Computed values

At the r2SCAN+rVV10 level, Cs12 F16 Hf1 Si1 Te2 in P4/mmm shows a computed electronic band gap of 2.71 eV.

According to DFT-HSE06, Gd1 Hg7 P1 S7 Se8 Zn8 in Cm has a computed electronic band gap of 1.39 eV.

According to DFT-HSE06, Ba2 F1 Ga1 Hf1 O5 in I4mm has a computed electronic band gap of 5.50 eV.

At the DFT-HSE06 level, K1 Na1 O6 Ta2 in R3m shows a computed electronic band gap of 3.75 eV.